Simulation summary

At the rev-vdW-DF2 level, (CH3)3CN adsorbed on Mo/Si-terminated tetragonal MoSi2(110) (remark: this method missed its lab check) shows a formation energy (against CH4(g), NH3(g) and H2(g)) of 1.22 eV.
At the r2SCAN level, the (113)[1-10] STGB in C11b WSi2 shows a radius of the largest interstitial hole, to the nearest nucleus of 2.14 Å.
According to r2SCAN+rVV10, polar orthorhombic (Pca21) HfO2 with Mg on 3.12% of the cation sites and compensating vacancies on 1.56% of the O sites ((111) layer under equibiaxial strain of 0%, one Hf31MgO63 special quasi-random cell, domain-wall-free switching through Pbcm with oxygen displaced across the cation layers) (remark: this method missed its lab check; real films switch at far lower fields) has an intrinsic coercive field from the path's steepest slope (forward) of 18.1 MV/cm and an intrinsic coercive field from the path's steepest slope (backward) of 17.3 MV/cm.
According to r2SCAN+rVV10, a polar o-phase (Pca21) HfO2 (100) film with 6 layers of metal ions and vacuum on both sides (top and bottom surfaces each with 2 NH replacing oxygen per 25 Å² cell, polar direction c) (remark: the same calculation in HSE06 missed its lab check; sensitive to the arrangement of H; the k-mesh can miss a band edge) has an ionisation energy (from the bulk band edge, mean of both faces) of 5.91 eV.
At the r2SCAN level, an O atom (bonded to 1 In and 2 Ga; 2.16 Å from the defect) at interstitial H (charge -1; as a hydroxyl; nearest metals Ga at 2.4 Å, In at 2.6 Å, In at 2.7 Å, In at 3.2 Å and In at 3.2 Å) in amorphous In-Ga-Zn oxide (In:Ga:Zn = 2:2:1) (remark: such values missed their lab check; a learned potential made the glass; metals trap two of the electrons, and in HSE06 such forms are almost never as stable as charge +1; includes a lasting rearrangement of the glass) shows a quadrupole coupling C_Q of ¹⁷O of 4.42 MHz and a field-gradient asymmetry η of 0.65.
According to LC-ωPBE-D3(BJ)/SMD//B3LYP-D4, the aqueous cleavage of the Si-O bond of SiF2-O in the ring SiF2O(SiH2O)2 (a cluster model of strained SiO2) by water (associative route in pure H₂O, 3 explicit waters in addition to the reactants) (remark: this method missed its lab check) has a Gibbs energy of the product complex relative to the separated reactants (25 °C) of 0.3 kJ/mol.
According to r2SCAN, the Ge–vacancy complex (Ge_Al–V_Al) in wurtzite AlN (space group P63mc, no. 186) (charge -2, atom: N with 1 Ge at 1.79 Å and 2 Al at 1.82 Å, 1.8 Å from the defect) has a Bader charge of N (ground state) of -2.02 e and a change in the Bader charge of N (from the perfect crystal) of 0.39 e.
At the r2SCAN+rVV10 level, an S atom (bonded to H and C, and to Al of the surface) of intact adsorbed EtSH on bare Al(111) slab (adsorbed at a surface density of 0.91 × 10¹⁴ per cm²) shows a bond length S-H of 1.35 Å, a bond length S-C of 1.84 Å, a bond length S-Al (to the surface) of 2.61 Å and a height above the adsorbate-free surface's top heavy atom of 2.8 Å.
At the transition-state theory on optB88-vdW//r2SCAN+rVV10 level, the reaction O-H* + Ru(tmm)(CO)3 → O-Ru(CO)3(tmm·H)* (Ru(tmm)(CO)3 = tricarbonyl(trimethylenemethane)ruthenium) at a full inhibitor layer of butyl(dimethylamino)dimethylsilane (bound by SiMe2(nBu)(NMe2) + H* → SiC6H15* + C2H7N; 0.7 per nm²) on methylated amorphous SiO2 (a model of SiOCH), with 2.8 Si-CH3 and 1.4 OH per nm² (1.45 nm² cell, gas at 10 Pa) (remark: not checked against measurements; a higher saddle may lie on the way; an unconfirmed saddle; one patch of a glass that a learned potential made; the slab may have a lower form; with estimated vibrations) shows a Arrhenius activation energy of the reaction from the adsorbed state (250 °C) of 1.51 eV, a log10 of the rate constant of the reaction from the adsorbed state in s⁻¹ (250 °C) of -1.4, a log10 of the reverse rate constant in s⁻¹ (250 °C) of 5.5 and a log10 of the forward rate per site in s⁻¹, ignoring the reverse reaction (250 °C) of -7.9.
According to HSE06 on r2SCAN+rVV10 geometries, wurtzite AlN with Mg on 8.33% of the cation sites and Hf on 8.33% of the cation sites ((0001) film at +2% biaxial strain, one quasi-random Al40Mg4Hf4N48 cell) (remark: this method missed its lab check) has a calculated band gap (counting any defect levels) of 3.87 eV.
According to r2SCAN, an In atom (bonded to 6 O at 2.10 to 2.60 Å) in amorphous In-Ga-O with In:Ga = 3:1 (pristine structure from quench run 2) (remark: such values missed their lab check, which had only other elements; a learned potential made the glass) has a quadrupole coupling C_Q of ¹¹⁵In of 229 MHz and a field-gradient asymmetry η of 0.51.
According to RPBE//rev-vdW-DF2, SiH2N(C(CH3)(NCH3))(CH3)* → SiHN(C(CH3)(NCH3))(CH3)* + H* on the Co(0001) surface has an activation barrier from the adsorbed reactant of 0.57 eV.